| formula | space group | case | method | E_strained − E_unstrained [meV/atom] | average in-plane normal stress (+ tensile, − compressive) [GPa] |
|---|---|---|---|---|---|
| w-BN | P63mc | +1% biaxial strain in the (11-20) plane | DFT-PBEsol | 3.552 | 10.01 |